Pt2LaSr7 [No. 166] / DFT (r2SCAN) (remark: with spin-orbit coupling) / formation energy ΔE_cp relative to the most competing phases 54 meV/atom
Pd4LiO5 [No. 10] / DFT (r2SCAN) / formation energy ΔE_cp relative to the most competing phases 18 meV/atom / density of states at the Fermi energy 0.31 per eV per atom
K2ZrO3 [P63/mcm] / HSE06+D3 / formation energy ΔE_cp relative to the most competing phases -62 meV/atom
In2Al3BiSb4 [R3m] / HSE06+D3 / formation energy ΔE_cp relative to the most competing phases 42 meV/atom